crystal & symmetry & theory & result \\
\hline
Gd₂Si₂O₇ & C2/m, No. 12 & rigid-ion Morse (force field) & GH 56.00 GPa; VRH-averaged elastic modulus E 144.5 GPa; VRH Poisson's ratio 0.290; longitudinal acoustic velocity (polycrystalline average) 5.943 km/s; polycrystalline shear wave velocity 3.232 km/s; Debye temperature from elastic constants 449.8 K \\
ordered RuAl₀.₇₅In₂.₂₅ & P1, No. 1 & DFT-PBEsol & GH 54.80 GPa; VRH-averaged elastic modulus E 139.0 GPa; frequency of the highest optical mode at Γ in the computed cell 358.8 1/cm; mixing energy relative to RuIn₃ and RuAl₃ in the P42/mnm structure 25.13 meV per atom; VRH Poisson's ratio 0.269; longitudinal acoustic velocity (polycrystalline average) 4.763 km/s \\
In₂Ga₂NSb₃ & Pmm2, No. 25 & DFT-PBEsol & GH 22.18 GPa; VRH-averaged elastic modulus E 58.65 GPa; frequency of the highest optical mode at Γ in the computed cell 482.0 1/cm; VRH Poisson's ratio 0.322; longitudinal acoustic velocity (polycrystalline average) 3.743 km/s; polycrystalline shear wave velocity 1.918 km/s \\
NaCuInGaTe₄ & I4̄, No. 82 & PET-OMAD-S (machine-learned potential) & GH 8.00 GPa; VRH-averaged elastic modulus E 22.36 GPa; elastic stiffness constant C11 47.25 GPa; elastic stiffness constant C12 33.00 GPa; elastic stiffness constant C13 31.60 GPa; elastic stiffness constant C33 40.56 GPa \\
TaRuIrAl & Pmmm, No. 47 & SevenNet-l3i5 (machine-learned potential) & GH 67.25 GPa; VRH-averaged elastic modulus E 185.4 GPa; VRH Poisson's ratio 0.378; longitudinal acoustic velocity (polycrystalline average) 4.973 km/s; polycrystalline shear wave velocity 2.200 km/s; Debye temperature from elastic constants 299.9 K \\
K₂SiCl₆ & Fm3̄m, No. 225 & DFT-PBEsol & GH 8.66 GPa; VRH-averaged elastic modulus E 21.94 GPa; elastic stiffness constant C11 23.71 GPa; elastic stiffness constant C12 11.69 GPa; elastic stiffness constant C44 11.06 GPa \\
W4Mo3 & R3m & EAM (force field) & GH 142.2 GPa; VRH-averaged elastic modulus E 367.4 GPa; elastic stiffness constant C11 480.3 GPa; elastic stiffness constant C12 197.8 GPa; elastic stiffness constant C13 201.8 GPa; elastic stiffness constant C33 480.0 GPa \\
CuAl₂Se₃I & Cm, No. 8 & DFT-PBEsol & GH 21.78 GPa; VRH-averaged elastic modulus E 55.61 GPa; VRH Poisson's ratio 0.277; longitudinal acoustic velocity (polycrystalline average) 3.906 km/s; polycrystalline shear wave velocity 2.169 km/s \\